First-principles data

With PBEsol ΔSCF on r²SCAN+rVV10 geometries, we obtain for a surface Hf atom (bonded to 4 F and 4 O; 2.2 Å below the adsorbate-free surface's top heavy atom) beside intact adsorbed PH3 on fluorinated monoclinic HfO2(-111), with 18.3 F per nm² (coverage 0.76 per nm²) (remark: its lab check passed, but had no case like this; the surface is metastable, as it has a lower form; a bond of the surface opens; less sure for a transition metal in a compound) a ΔBE(Hf 4f7/2) vs. the substrate peak of 0.95 eV.